Computed values

crystal  symmetry  theory  states at the Fermi level [per eV per atom]
Pd7SnSe2  I4/mmm  r2SCAN  0.60
monoclinic Co4Ti3As4  Pm, #6  r2SCAN  0.36
orthorhombic ordered Ba0.5Sr1.5In  Pmc21, #26  r2SCAN  0.57
tetragonal ordered ScGa0.2Al0.8  P4/mmm, #123  r2SCAN  0.40